Simulation summary

rhombohedral NbK₃Se₄ in R3c by DFT-PBEsol -> hole effective mass mh* harmonically averaged over directions 1.081 m0